{"compound": "PdNiAg3NaO6", "space_group": "R3c, no. 161", "system": "temperature: 300", "method": "Boltzmann equation in PET-MAD, on a structure that the potential relaxed and DFT didn't", "off-diagonal share of the lattice thermal conductivity at 300 K in an MLIP-based BTE calculation [%]": 4.81, "fraction of the scattering of heat-carrying phonons arising from four-phonon (4ph) processes at 300 K in a Boltzmann transport calculation with a machine learning interatomic potential (MLIP) [%]": 16.6, "κ-weighted median phonon MFP (MLIP, BTE, 300 K) [nm]": 20.8, "aa component of the lattice thermal conductivity tensor at 300 K (phonon Boltzmann equation, ML interatomic potential) [W/mK]": 7.17, "lattice thermal conductivity along the b axis at 300 K from the Boltzmann transport equation with a machine-learning potential [W/mK]": 7.17, "lattice thermal conductivity along [001] at 300 K obtained by solving the BTE with MLIP force constants [W/mK]": 9.34}